First-principles data

PBEsol ΔSCF on r2SCAN+rVV10 geometries run on bare Ru(0001) slab, Cl atom (in Cl3MoO; bonded to Mo, and to Ru of the surface) of the adsorbed product of the step MoOCl4 → MoOCl3* + Cl*, coverage 0.99 per nm² (remark: not checked against measurements; the product may have lower forms) finished: Cl 2p3/2 XPS chemical shift referenced to Cl bonded to Mo in the free MoOCl₄ molecule after addition of the adsorbate-free surface's work function = -1.64 eV
LAK on r2SCAN geometries run on amorphous InGaZnO₄ generated with a cooling rate of 270 K/ps, Ga atom (neighbours O at 1.87, 1.87 and 1.91 Å; H at 1.51 Å; nearest metal In at 2.96 Å; 1.51 Å from the defect) at an O vacancy holding one H (charge -1; as H on metal; the missing O was bonded to 2 In and 1 Ga; nearest metals Zn at 1.7 Å, In at 2.0 Å, In at 2.5 Å, Zn at 3.0 Å and Ga at 3.5 Å) (remark: such values missed their lab check; a learned potential made the glass; it may ionize in a larger cell; metals trap two of the electrons, and in HSE06 such forms are almost never as stable as charge +1) finished: nuclear quadrupole coupling constant C_Q of ⁷¹Ga = -38.9 MHz, asymmetry parameter η of the electric field gradient tensor = 0.34
transition-state theory on RPBE//r2SCAN+rVV10 run on chlorine-passivated silicon (001) 2×1 surface having SB steps with rebonded edge atoms, reaction SiH4(g) + Cl* → H* + SiH3Cl(g) (exchange with a surface group; the two bonds swap partners) at a surface Si atom that is rebonded to a step, 4.73 nm² cell (remark: not checked against measurements) finished: log10 of the reaction rate per free site in s⁻¹ from the gas at 1 Torr and 400 °C = -12.9, log10 of the reaction rate per free site in s⁻¹ from the gas at 1 Torr and 600 °C = -9.1, log10 of the reaction rate per free site in s⁻¹ from the gas at 1 Torr and 800 °C = -6.8, log10 of the reaction rate per free site in s⁻¹ from the gas at 1 Torr and 1000 °C = -5.1
HSE06 ΔSCF on r2SCAN+rVV10 geometries run on amorphous SiO₂ surface with Si-CH₃ species at an areal density of 4.1 nm⁻², C atom (in a molecule with no bond to the surface; bonded to 3 H and C) of intact adsorbed BuPO3H2, coverage 0.69 per nm² (remark: its lab check passed, but had no case like this; one small patch, and a learned potential made the glass) finished: C 1s BE (vs. E_vac of the adsorbate-free surface, one-point calibration to experiment) = 289.62 eV
B2GP-PLYP-D3(BJ)//ωB97X-D3(BJ) run on gas-phase dissociation SiMe3(iBu) → SiMe3 + iBu (remark: not checked against measurements) finished: D_0 = 3.72 eV
HSE06-D3(BJ)//r2SCAN+rVV10 run on hydroxylated α-Al₂O₃(0001) surface (15.3 bridging OH nm⁻²), reaction O-SiMe3* + Al2Me6 → O-Al2Me5* + SiMe4 (inhibitor's displacement; following O-H* + SiMe3(NMe2) → O-SiMe3* + HNMe2; the grafted Si is bonded to one O of the surface), 1.37 nm² cell (remark: not checked against measurements; other bonds change too) finished: reaction energy with both reactants and products at infinite separation = -0.75 eV, energy of the adsorbed products relative to the separated reactants, before desorption = -1.43 eV, desorption energy of the gaseous product = 0.68 eV
r2SCAN+rVV10 run on one NH3 molecule on free-standing monolayer h-BN with a ten-atom hole (two fused rings) whose 8 rim atoms each carry one H, the relaxed defect's two sides differ, and one is called the upper, at the transition state for passing through (remark: a lower path may be missing) finished: longest N-H bond length in the molecule = 1.018 Å, pore expansion ⟨Δr∥⟩ (mean in-plane displacement of the nearest atoms, positive away from the guest) = 0.06 Å, largest sheet-atom displacement = 1.06 Å, energy cost of deforming the sheet = 0.14 eV, total spin magnetic moment = 0.00 μ_B
r2SCAN-D4//ωB97X-D3(BJ) run on gas-phase dissociative ionization e⁻ + CNMe → NMe⁺ (rearranged) + C + 2 e⁻, parent molecule: methyl isocyanide finished: thermochemical threshold Eth(0 K) = 16.09 eV